compound & symmetry & system & theory & remark & result \\
\hline
added Sb atom in a-Si$_{2}$N$_{2}$O & - & E$_{F}$ = E$_{CBM}$ − E$_{g}$/2 & r2SCAN+rVV10 on r2SCAN geometries & not checked against measurements; a learned potential made the glass; the guest binds to a flaw of the glass in some cells & preferred charge state 0.00 e \\
e + P(O)H → O + PH+ + 2e (dissociative ionization, gas phase) & - & - & CCSD(T)//ωB97X-D3(BJ) & not checked against measurements & reaction threshold energy from thermochemistry at 0 K 15.93 eV \\
CH$_{2}$* → CH* + H* on Rh(211) & - & - & RPBE//rev-vdW-DF2 & - & forward barrier E$_{a}$,fwd, referenced to the adsorbed reactant 0.34 eV \\
sapphire (Al$_{2}$O$_{3}$) & - & native O interstitial next to H at an interstitial site, charge 0, spin 1/2, about C1 symmetry, nucleus: Al with 6 O at 1.80 to 2.24 Å, 1.8 Å from the atom with the most spin & r2SCAN on HSE06 geometries & this charge is never the stable one; the isotropic part lacks core polarization & isotropic component of the aluminum-27 hyperfine interaction -13.6 MHz; axial part b of the aluminum-27 hyperfine interaction (A∥ = A$_{iso}$ + 2b) 1.11 MHz \\
the gas-phase ligand exchange MoO2Cl2 + Al(N(CH3)2)3 → MoO2(N(CH3)2)Cl + Al(N(CH3)2)2Cl & - & - & PW6B95-D3(BJ)//ωB97X-D3(BJ) & not checked against measurements & H(products) − H(reactants) at 298 K -71.6 kJ mol⁻¹ \\
clean TiN(100) surface & - & bis(tert-butylimido)bis(dimethylamido)molybdenum adsorbed on a full inhibitor layer of bis(dimethylamino)dimethylsilane (bound by SiMe2(NMe2)2 → SiC4H12N* + C2H6N*; 1.1 per nm²), less one molecule per cell,, 1.78 nm² supercell & transition-state theory on r2SCAN+rVV10 & not checked against measurements; with estimated vibrations & E$_{a}$(molecular desorption, 250 °C) in the Arrhenius rate law 3.61 eV; log10 of the pre-exponential for desorption of the adsorbed molecule without reaction, in s⁻¹, at 250 °C 24.2; common logarithm of k$_{des}$ in s⁻¹ for the molecularly adsorbed species leaving intact at 150 °C -18.8; common logarithm of k$_{des}$ in s⁻¹ for the molecularly adsorbed species leaving intact at 250 °C -10.6; common logarithm of k$_{des}$ in s⁻¹ for the molecularly adsorbed species leaving intact at 350 °C -5.0 \\
wurtzite AlN & #186 & C replacing N, spin state with total moment 0 μB for defect charge +3 and 1 μB for defect charge +2 & DD-r2SCAN & one charge is never the lowest (negative U); a lower electronic state was found; the spin is unsure; such values missed their lab check & relaxation energy in charge state +3, from the equilibrium geometry of charge state +2 1.40 eV; Huang–Rhys factor in charge state +3, starting from the geometry of charge state +2 27; ħΩ (charge +3, +3/+2 configuration coordinate) 47 meV; relaxation energy in charge state +2, from the equilibrium geometry of charge state +3 1.51 eV; Huang–Rhys factor in charge state +2, starting from the geometry of charge state +3 30; ħΩ (charge +2, +3/+2 configuration coordinate) 47 meV \\
amorphous In-Ga-Zn oxide (In:Ga:Zn = 10:1:1) & - & O atom (bonded to 4 In; 3.04 Å from the defect) at an O vacancy (charge +2; the missing O was bonded to 3 In; nearest metals In at 2.3 Å, In at 2.3 Å, In at 2.5 Å, In at 3.1 Å and In at 3.2 Å) & r²SCAN & such values missed their lab check; a learned potential made the glass & C_Q(¹⁷O) 3.63 MHz; η (EFG) 0.55 \\
zirconium copper silicide ZrCuSi & #62 & r2SCAN-relaxed structure, b < a < c & LAK + Boltzmann transport with a constant relaxation time & the same calculation in r2SCAN missed its lab check on Hall coefficients for a constant mean free path & ordinary R$_{H}$ (B ∥ a, B → 0, 295 K) 3.96 ×10⁻¹⁰ m³/C; normal Hall coefficient at 295 K (low field along b, negative for n-type conduction) 4.24 ×10⁻¹⁰ m³/C; ordinary weak-field Hall coefficient at 295 K with the field along the c axis (negative for electron-like carriers) 2.76 ×10⁻¹⁰ m³/C; ordinary Hall effect (OHE) coefficient averaged over orientations at 295 K (weak field, negative for electrons) 3.65 ×10⁻¹⁰ m³/C \\
carbon incorporated at one Si lattice site 4.5 Å beneath the IrSi(011) surface (Si-terminated) & - & lattice constants ordered b < a < c & r2SCAN+rVV10 on rescaled rev-vdW-DF2 geometries & the same calculation in rev-vdW-DF2 missed its lab check on pure metals & reaction energy for C substitution on the Si site, consuming CH$_{4}$(g) and producing 2 H$_{2}$(g) and Si(s) 5.43 eV \\
gaseous LaCp⁻ & - & doublet, anion of: (cyclopentadienyl)lanthanum & ωB97M-V//ωB97X-D3(BJ) & - & ΔE$_{el}$(doublet → quartet) 0.59 eV \\
isolated neutral Ge–Tl atom pair & - & lowest electronic state found, relative to the separated-atom limit & scalar-relativistic Hartree-Fock & not checked against measurements; lacks spin-orbit coupling, which matters here & pair interaction energy at an interatomic distance of 1.8 Å 7.198 eV; pair interaction energy at an interatomic distance of 2 Å 2.500 eV; pair interaction energy at an interatomic distance of 2.2 Å 0.253 eV; pair interaction energy at an interatomic distance of 2.4 Å -0.788 eV \\
low-density amorphous InGaZnO$_{4}$ (5.24 g/cm³) & - & O atom (bonded to 1 In and 2 Zn; to 1 In, 1 Ga and 2 Zn without the defect; 3.46 Å from the defect) at an O vacancy holding one H (charge -1; as H on metal; the missing O was bonded to 1 In, 2 Ga and 1 Zn; nearest metals Zn at 1.6 Å, In at 2.0 Å, Ga at 2.3 Å, In at 3.2 Å and Ga at 3.4 Å) & r²SCAN & such values missed their lab check; a learned potential made the glass; it may ionize in a larger cell; metals trap two of the electrons, and in HSE06 such forms are almost never as stable as charge +1 & C_Q(¹⁷O) 4.25 MHz; η (EFG) 0.17 \\
amorphous In-Ga-Zn oxide (In:Ga:Zn = 2:2:1) & - & O atom (bonded to 1 In, 2 Ga and 1 Zn at 1.85 to 2.45 Å), defect-free, quenched sample 3 & r2SCAN with semicore states & such values missed their lab check; a learned potential made the glass; the sign means little, as η is near 1 & C_Q(¹⁷O) -2.84 MHz \\
zincblende InP & #216 & P vacancy defect, spin state with total moment 0 μB for defect charge +1 and 1 μB for defect charge 0 & r²SCAN & one charge is never the lowest (negative U); such energies were too low in their lab check & vertical excitation energy from the defect level to the CBM, initial charge state 0 0.62 eV; vertical PL energy, valence band hole captured by the defect at q = 0 0.41 eV \\
free-standing (001) slab of monoclinic (P21/c) HfO$_{2}$ with 6 cation layers & - & double-sided H$_{2}$O adsorption, 3 per side per 26 Å² cell & r2SCAN+rVV10 & this method missed its lab check & surface energy (mean of both faces, relative to the crystal and free H2O at 0 K) -0.50 J/m^2; E$_{ads}$ per H$_{2}$O on the clean slab (negative if exothermic) -1.390 eV \\
clean copper (111) surface & - & reaction HfCp(NMe2)3 → Hf(C5H5)(NMe2)2* + NMe2* (HfCp(NMe2)3 = (cyclopentadienyl)tris(dimethylamido)hafnium) at a full inhibitor layer of HCOOH (bound by HCOOH → CHO2* + ½ H2; 6.7 per nm²), 1.48 nm² supercell & optB88-vdW//r2SCAN+rVV10 & not checked against measurements; a lower path may exist; a surface atom is drawn up, over an unknown barrier; from a constrained structure, not a true saddle; the inhibitors move aside, over an unknown barrier & apparent barrier (transition state vs. separated reactants) 0.75 eV; activation barrier relative to the adsorbed state 1.90 eV; TS energy on the inhibited surface relative to that on the uninhibited surface, each at its best site 1.15 eV \\
CoCl$_{2}$⁻ formation through loss of neutral NH$_{3}$ in DEA to gaseous CoCl$_{2}$(NH$_{3}$) & - & - & CCSD(T)//ωB97X-D3(BJ) & not checked against measurements & reaction threshold energy from thermochemistry at 0 K -1.35 eV \\
OH⁻ formation from Ru(OH)$_{2}$ by gas-phase DEA with loss of neutral Ru(OH) & - & - & PBE0-D3(BJ)//ωB97X-D3(BJ) & not checked against measurements & reaction threshold energy from thermochemistry at 0 K 2.37 eV \\
Ru adatom on a free-standing graphene monolayer with one missing C atom & - & - & r2SCAN+rVV10 & not checked against measurements; leaving the opening costs more & penetration barrier through the sheet from the landing site 4.03 eV \\
reaction Ni(Me-amd)2* + H* → Ni(Me-amd)* + HMe-amd* on Si-terminated NiSi2(111) & - & HMe-amd: N,N'-dimethylacetamidine, Me-amd: N,N'-dimethylacetamidinate & r2SCAN+rVV10//rev-vdW-DF2 & this method puts whole depositions too far uphill & reaction energy for separately adsorbed reactants and products -0.67 eV \\
SiBr2Cl adsorbed on Si-terminated ZrSi2(021) (axes c < a < b) & - & - & RPBE//rev-vdW-DF2 & the same calculation in rev-vdW-DF2 missed its lab check & E$_{f}$ (vs. HCl(g), SiH$_{4}$(g), HBr(g), H$_{2}$(g)) -2.34 eV \\
gaseous POCl2 & - & name: dichlorooxophosphorus & ωB97X-D3(BJ) & - & zero-point energy correction 0.196 eV \\
tricarbonyl(1,3-cyclohexadiene)ruthenium adsorbed on bare monoclinic WO3(001) & - & adsorbed as the whole molecule, 0.92 per square nanometre & RPBE-D3//r2SCAN+rVV10 & not checked against measurements & binding energy to the surface (negative if bound) -0.68 eV \\